First-principles data

DFT (PBE) predicts that NbInN<sub>2</sub> in P4/mmm (remark: doubtful: it includes the strain energy of another functional's geometry) has an enthalpy of mixing ΔH<sub>mix</sub> from the Fm-3m end members InN and NbN of 282.5 meV/atom.